Simulation summary

1. Ti2WO7 [P21/c]: r2SCAN+rVV10 calculated density 5.99 g/cm^3, energy relative to competing phases 21 meV/atom, energy of cohesion 6.76 eV atom⁻¹